{"formula": "4-atom Ti cluster on α-cristobalite SiO2(101) at 4.9 F nm⁻²", "case": "unreacted with the surface", "xc": "HSE06+D3(BJ)//r2SCAN+rVV10", "remark": "the same calculation in r2SCAN+rVV10 missed its lab check; may include a change of the surface itself; rests on an intact structure that is metastable against reacting with the surface; its magnetic state differs between methods; the flat form isn't level", "energy of the heaped or upright form less the flat-lying form [eV]": 0.36}
{"formula": "interstitial O in amorphous In-Zn oxide (In:Zn = 1:2)", "case": "at a site where it rests at charge 0 as a peroxide ion, with O bonded to Zn at 2.00 Å, Zn at 2.07 Å, In at 2.24 Å, and O bonded to In at 2.19 Å, In at 2.51 Å, Fermi level at the conduction band minimum, against ½O2", "xc": "DD-PBE0", "remark": "a learned potential made the glass; not checked against measurements, and a related check on crystals missed; one site in one model", "formation energy (charge 0) [eV]": 0.60, "formation energy (charge -2) [eV]": -1.50}